Simulation summary

r²SCAN run on monoclinic Cu4PtCo3 (P2/m, no. 10), +0.8% isotropic strain within the (001) plane finished: unit-cell parameter a = 5.325 Å, cell parameter along the b axis = 2.642 Å, unit-cell parameter c = 6.829 Å, calculated density = 10.82 g/cm3, mean nearest-neighbour distance = 2.487 Å, minimum first-shell coordination distance d_min of Pt = 2.577 Å
PET-OMAD-S (machine-learned potential) run on monoclinic Al2In3PSb4 (C2, no. 5), +3% biaxial strain parallel to (001), zero out-of-plane strain finished: E_strain = 17.93 meV per atom, mean in-plane normal stress in the tension-positive convention = 2.991 GPa
GGA-PBEsol run on cubic AlMnNb6 (Pm-3, no. 200) finished: bulk elastic modulus = 191 GPa
PET-OMat-S (machine-learned potential) run on tetragonal In2PdLaSi (I4mm, no. 107), shear strain of +1.8% between the [001] and [100] directions finished: E_strain = 0.909 meV per atom, shear stress σs = 0.720 GPa